## cubic osmium germanide OsGe [P213], +1.6% biaxial strain in the (111) plane, other dimensions held
DFT-PBEsol results
remark: without LO-TO splitting
highest zone-center phonon: 306 cm-1

## orthorhombic ordered W0.5Mo0.5 [Cmmm]
DFT-r2SCAN results
formation energy: 0.00 eV/atom

## In2GaAs3 [Imm2], +6.75% shear strain between [001] and [100]
DFT-r2SCAN results
remark: without LO-TO splitting
highest zone-center phonon: 250 cm-1

## SrCdPF [P4/nmm]
DFT-PBE results
remark: without LO-TO splitting
highest zone-center phonon: 294 cm-1